{"compound": "InGaZnO₄ in a low-density amorphous state at 5.24 g/cm³", "system": "O atom (neighbours Ga at 1.78 Å (which has 4 O), Zn at 1.97 Å (4 O), Zn at 1.97 Å (3 O); 2.96 Å from the defect) at an O vacancy holding two H (charge 0; as two H on metals; the missing O was bonded to 2 Ga and 1 Zn; nearest metals Zn at 1.7 Å, Ga at 2.0 Å, Ga at 2.7 Å, Zn at 2.8 Å and Zn at 3.5 Å)", "method": "r2SCAN ΔSCF", "remark": "not checked against measurements; a learned potential made the glass; includes a lasting rearrangement of the glass", "O 1s core-level binding energy shift relative to the O average in the defect-free film [eV]": 0.25}
{"compound": "manganese–hafnium neutral-atom pair in isolation", "system": "lowest electronic state found, relative to the separate atoms", "method": "scalar-relativistic r2SCAN", "remark": "not checked against measurements; lacks spin-orbit coupling, which matters here", "E_int at R = 1.6 Å [eV]": 2.457, "E_int at R = 1.8 Å [eV]": -0.464, "E_int at R = 2 Å [eV]": -1.130}
{"compound": "cleavage of iodine from surface-bound SiCl₂I, with SiCl₂ and I both staying adsorbed, on tetragonal MoSi₂(112) terminated by silicon", "method": "r2SCAN+rVV10//rev-vdW-DF2", "remark": "not checked against measurements", "energy change of the surface reaction, each species adsorbed on its own [eV]": -0.45}
{"compound": "SnAuCu", "space_group": "No. 139", "method": "r2SCAN + SOC + Boltzmann transport", "remark": "the same calculation in r2SCAN missed its lab check", "a-axis phonon-limited resistivity at 373 K [micro-ohm cm]": 12.7, "ρ_ph along the c axis at 373 K [micro-ohm cm]": 22.7, "ρ_ph,avg at 373 K (average over directions) [micro-ohm cm]": 14.9}
{"compound": "clean W(110)", "system": "reaction MoCl5 → MoCl4* + Cl* at a full inhibitor layer of (dimethylamino)trimethylsilane (bound by SiMe3(NMe2) → SiC5H14N* + ½ H2; 2.0 per nm²), 1.48 nm² cell", "method": "r2SCAN+rVV10", "remark": "not checked against measurements; the inhibitors move aside, over an unknown barrier", "reaction energy from the separated reactants to the adsorbed products [eV]": -5.70}
{"compound": "gas-phase dissociative electron attachment e⁻ + SnH2Me → SnH2⁻ + CH3", "method": "ωB97M-V//ωB97X-D3(BJ)", "remark": "not checked against measurements", "thermochemical reaction threshold ΔE(0 K) [eV]": 0.59}
{"compound": "Al₂Cu", "space_group": "No. 140", "system": "Ru_{Al} defect", "method": "LAK + defect scattering theory", "remark": "not checked against measurements", "Δρ_0,avg/c in the dilute limit [μΩ cm per at.%]": 17.8}
{"compound": "otherwise uncovered (2×1) Si(001) with SB steps in the rebonded configuration", "system": "reaction Cl* + H* → HCl(g) (recombinative desorption) at two neighbouring rebonded atoms at a step's foot (Si-Cl and Ge-H), 4.73 nm² cell", "method": "r2SCAN+rVV10", "remark": "not checked against measurements; a structure isn't fully relaxed; the steps were kept buckled, though a level form with spins is lower in some methods", "overall reaction energy, products separated [eV]": 2.62}
{"compound": "clean, unfunctionalized surface of amorphous Al₂O₃", "system": "full inhibitor layer of aniline (bound by aniline → C6H6N* + H*), 1.11 nm² cell, 2.7 molecules per nm²", "method": "r2SCAN+rVV10", "remark": "this method missed its lab check on layers' densities and losses; one patch of a glass that a learned potential made", "average ΔE of reaction per molecule [eV]": -1.53, "reaction energy of re-inserting the least stable molecule into the layer [eV]": -1.33}
{"compound": "V_Si near the SiO₂/Si₀.₇₅Ge₀.₂₅(001) interface (Si₀.₇₅Ge₀.₂₅ pseudomorphic to Si)", "system": "3.3 Å into the Si0.75Ge0.25 from interface 2, at a site bonded to 1 Ge + 3 Si", "method": "HSE06", "remark": "one site in one model; shallow levels aren't counted; the defect moves or rebonds away from this site", "stable charge state q for E_F anywhere in the Si₀.₇₅Ge₀.₂₅ band gap [e]": -1}
{"compound": "clean Ru(0001)", "system": "reaction [C2H3O2]* + Ru(EtCp)(NC4H4) → EtCp* + [C2H3O2]Ru(NC4H4)* (Ru(EtCp)(NC4H4) = (ethylcyclopentadienyl)(pyrrolyl)ruthenium) at a full inhibitor layer of acetic acid (bound by AcOH → C2H3O2* + ½ H2; 7.6 per nm²), 1.57 nm² cell, gas at 10 Pa", "method": "transition-state theory on optB88-vdW//r2SCAN+rVV10", "remark": "not checked against measurements; from a constrained structure, not a true saddle; with estimated vibrations", "base-10 logarithm of the unimolecular rate constant from the adsorbed state in s⁻¹ at 250 °C": -63.2}
{"compound": "MoAs2", "space_group": "C2/m", "system": "r2SCAN structure, axes b < c < a", "method": "r2SCAN + SOC + Boltzmann transport with a constant mean free path", "remark": "not checked against measurements", "transverse ordinary magnetoresistance Δρ/ρ_0 (three-axis mean, B × mean free path = 100 T·nm) [%]": 1.0, "transverse ordinary magnetoresistance Δρ/ρ_0 (three-axis mean, B × mean free path = 1000 T·nm) [%]": 40, "three-axis-averaged longitudinal orbital magnetoresistance at Bλ = 100 T·nm [%]": 0.53, "three-axis-averaged longitudinal orbital magnetoresistance at Bλ = 1000 T·nm [%]": 18}